DFT results

- SiO2(0001) (α-quartz, 9.7 geminal silanols/nm²), Si atom (in C3H9Si; bonded to 3 C, and to O of the surface) of the adsorbed product of the step O-H* + SiMe3(NMe2) → O-SiMe3* + HNMe2, surface coverage 0.70 nm⁻²: r2SCAN on r2SCAN+rVV10 geometries (remark: the product may have lower forms) Bader effective charge of silicon in the ground state 2.90 e, net Bader charge of the core-ionized silicon atom, core-hole charge included 2.17 e, screening electrons gained by the adsorbate with the core hole (Bader count, which overstates charge transfer) 0.20
- a-InGaZnO4 model prepared by cooling at 3 K/ps, O atom (bonded to 1 Ga and 3 Zn; 3.76 Å from the defect) at interstitial H (charge -1; as a hydroxyl; nearest metals In at 2.5 Å, In at 2.5 Å, In at 2.7 Å, Zn at 2.8 Å and Zn at 2.8 Å): LAK on r2SCAN geometries (remark: such values missed their lab check; a learned potential made the glass; it may ionize in a larger cell; metals trap two of the electrons, and in HSE06 such forms are almost never as stable as charge +1; includes a lasting rearrangement of the glass) C_Q(¹⁷O) 2.44 MHz
- CH2CH adsorbed on Ru(10-11): optB88-vdW//rev-vdW-DF2 (remark: the same calculation in rev-vdW-DF2 missed its lab check) formation energy with CH4(g) and H2(g) as reference states 1.20 eV
- isolated HfO2(010) slab of 8 cation layers cleaved from the bulk polar orthorhombic Pmn21 phase, indices in the a, b, c = 3.4, 5.1, 3.8 Å setting, adsorbate-free: one-shot HSE06 on r2SCAN+rVV10 orbitals and geometries (remark: not checked against measurements; it may have no barrier to the lower form; only metastable; the k-mesh can miss a band edge) EA (bulk band edge, mean of both faces) 3.09 eV